Q: What does LAK on r²SCAN geometries give for a Zn atom (bonded to 4 O at 1.98 to 2.01 Å) in amorphous InGaZnO4 generated with a cooling rate of 270 K/ps (quenched sample no. 7, free of defects) (remark: such values missed their lab check; a learned potential made the glass)?
A: The quadrupole coupling C_Q of ⁶⁷Zn is -4.8 MHz.